Computed values

[optB88-vdW] hafnium titanium silicide (HfTiSi) [#139]: calculated VBM–CBM gap = 0.00 eV
[HSE06 hybrid DFT] CrB-type ZrAl [Cmcm]: cell volume per atom = 19.5 Å³ per atom
[r2SCAN meta-GGA] Cr3Si-type PtMo3: E_form = -0.10 eV/atom
[BEEF-vdW] MoIrAl intermetallic [#74]: N(E) within ~0.2 eV of EF = 0.738 states/eV per atom
[r2SCAN meta-GGA] AlIn2PSb2 [#8]: harmonic average of the effective mass of holes over crystal directions = 0.126 m_e
[optB88-vdW] VMnIrNi intermetallic [#47], +1% uniaxial strain parallel to [100] (remark: doubtful): total magnetic moment per atom = 0.43 μ_B/atom
[DFT (PBEsol)] magnesium vanadium oxide (Mg2V2O7) [#12] (remark: without LO-TO splitting): top zone-centre optical mode = 909 cm-1
[r2SCAN meta-GGA] Cd2Zn2SeTe3 [#5]: electron effective mass m* = 0.10 m_e
[HSE06 hybrid DFT] Sn4SrSe3S2 [#71]: calculated VBM–CBM gap = 0.57 eV
[DD-RSH-CAM] Zn4Cd2SeS5 [#1], +1% uniaxial strain parallel to [001]: calculated VBM–CBM gap = 3.21 eV
[HSE06 hybrid DFT] Hg3SSe2 [#156]: cell volume per atom = 28.4 Å³ per atom
[PET-MAD-S 1.6 (machine-learned potential)] Hg5MgSe4Te2 [#156], +1% biaxial strain parallel to (0001): cell volume per atom = 31.5 Å³ per atom